DFT results

O vacancy with 2 N in place of 2 O beside it near the interface of orthorhombic Hf0.5Zr0.5O2(100) on amorphous SiO2, 0.3 Å into the orthorhombic Hf0.5Zr0.5O2 from interface 1
functional: TASK
remark: one site in one model; a metastable level in HSE06; a nearby site is lower; a lower state of another sort isn't counted; includes a wider rearrangement of the stack; the same calculation in HSE06 missed its lab check
transition level above valence band of orthorhombic Hf0.5Zr0.5O2 (+4/+3): 0.56 eV